Computed values

According to HSE06 + spin-orbit coupling, electron carriers in In4BiAgS8 [R3m] has a thermopower S with 1e+18 carriers/cm³ at 600 K of -369 uV/K, a thermopower S with 1e+19 carriers/cm³ at 600 K of -185 uV/K and a thermopower S with 1e+20 carriers/cm³ at 600 K of -56 uV/K.
According to HSE06 + spin-orbit coupling, electrons in BaB12H12 [P31c] has a thermopower S with 1e+18 carriers/cm³ at 600 K of -678 uV/K, a thermopower S with 1e+19 carriers/cm³ at 600 K of -482 uV/K, a thermopower S with 1e+20 carriers/cm³ at 600 K of -297 uV/K and a thermopower S with 1e+21 carriers/cm³ at 600 K of -157 uV/K.
At the r2SCAN + spin-orbit coupling level, p-type conduction in Al2InP3 [Cc] shows a thermopower S with 1e+18 carriers/cm³ at 600 K of 675 uV/K, a thermopower S with 1e+19 carriers/cm³ at 600 K of 477 uV/K, a thermopower S with 1e+20 carriers/cm³ at 600 K of 284 uV/K and a thermopower S with 1e+21 carriers/cm³ at 600 K of 113 uV/K.
According to r2SCAN + spin-orbit coupling, electrons in AlB2-type ZrB2 [P6/mmm] (remark: The undoped crystal's own electrons and holes change the coefficient by 10 μV/K or more up to 10²¹ per cm³ at 300 K, up to 10²¹ at 600 K and up to 10²¹ at 900 K, and the second set's often at heavier doping and lower temperature too. Those values hang on the overlap, and on giving electrons and holes the same relaxation time. r2SCAN can close a real gap. HSE06 gives these bands no gap) has a thermopower S with 1e+18 carriers/cm³ at 600 K of -23 uV/K, a thermopower S with 1e+19 carriers/cm³ at 600 K of -23 uV/K, a thermopower S with 1e+20 carriers/cm³ at 600 K of -22 uV/K and a thermopower S with 1e+21 carriers/cm³ at 600 K of -20 uV/K.
According to r2SCAN + spin-orbit coupling, p-type conduction in InMg2CuS4 [I-42m] has a thermopower S with 1e+18 carriers/cm³ at 600 K of 815 uV/K, a thermopower S with 1e+19 carriers/cm³ at 600 K of 617 uV/K, a thermopower S with 1e+20 carriers/cm³ at 600 K of 419 uV/K and a thermopower S with 1e+21 carriers/cm³ at 600 K of 224 uV/K.
According to HSE06 + spin-orbit coupling, electron carriers in WYN3 [P21/m] has a thermopower S with 1e+18 carriers/cm³ at 600 K of -531 uV/K, a thermopower S with 1e+19 carriers/cm³ at 600 K of -335 uV/K, a thermopower S with 1e+20 carriers/cm³ at 600 K of -154 uV/K and a thermopower S with 1e+21 carriers/cm³ at 600 K of -40 uV/K.
According to r2SCAN + spin-orbit coupling, p-type conduction in Sr3Li4Sb4 [Immm] (remark: The undoped crystal's own electrons and holes change the coefficient by 10 μV/K or more up to 10²⁰ per cm³ at 300 K, up to 10²¹ at 600 K and up to 10²¹ at 900 K, and the second set's often at heavier doping and lower temperature too. Those values, of which some even have their sign reversed, hang on the overlap, and on giving electrons and holes the same relaxation time. r2SCAN can close a real gap. HSE06 gives these bands no gap) has a thermopower S with 1e+18 carriers/cm³ at 600 K of -6 uV/K, a thermopower S with 1e+19 carriers/cm³ at 600 K of -6 uV/K, a thermopower S with 1e+20 carriers/cm³ at 600 K of 1 uV/K and a thermopower S with 1e+21 carriers/cm³ at 600 K of 35 uV/K.
According to HSE06 + spin-orbit coupling, electron carriers in CaCO3-IIIb has a thermopower S with 1e+18 carriers/cm³ at 600 K of -735 uV/K, a thermopower S with 1e+19 carriers/cm³ at 600 K of -537 uV/K, a thermopower S with 1e+20 carriers/cm³ at 600 K of -339 uV/K and a thermopower S with 1e+21 carriers/cm³ at 600 K of -150 uV/K.
At the r2SCAN + spin-orbit coupling level, p-type conduction in zircon VTbO4 shows a thermopower S with 1e+18 carriers/cm³ at 600 K of 835 uV/K, a thermopower S with 1e+19 carriers/cm³ at 600 K of 637 uV/K, a thermopower S with 1e+20 carriers/cm³ at 600 K of 439 uV/K and a thermopower S with 1e+21 carriers/cm³ at 600 K of 248 uV/K.
According to HSE06 + spin-orbit coupling, p-type conduction in BaGeF6 [R-3m] has a thermopower S with 1e+18 carriers/cm³ at 600 K of 746 uV/K, a thermopower S with 1e+19 carriers/cm³ at 600 K of 548 uV/K, a thermopower S with 1e+20 carriers/cm³ at 600 K of 351 uV/K and a thermopower S with 1e+21 carriers/cm³ at 600 K of 164 uV/K.
According to HSE06 + spin-orbit coupling, electron carriers in GeSbS [Pnna] has a thermopower S with 1e+18 carriers/cm³ at 600 K of -635 uV/K, a thermopower S with 1e+19 carriers/cm³ at 600 K of -437 uV/K, a thermopower S with 1e+20 carriers/cm³ at 600 K of -247 uV/K and a thermopower S with 1e+21 carriers/cm³ at 600 K of -88 uV/K.
At the r2SCAN + spin-orbit coupling level, p-type conduction in MoY6O12 [R-3] shows a thermopower S with 1e+18 carriers/cm³ at 600 K of 823 uV/K, a thermopower S with 1e+19 carriers/cm³ at 600 K of 624 uV/K, a thermopower S with 1e+20 carriers/cm³ at 600 K of 426 uV/K and a thermopower S with 1e+21 carriers/cm³ at 600 K of 227 uV/K.